DFT results

At the r2SCAN level, HfAu3 (Pmmn, #59) (in the setting with a < b) (remark: not checked against measurements) shows an area fraction of open FS sheets of 95 % and a closed electron pocket share of the Fermi surface area of 5 %.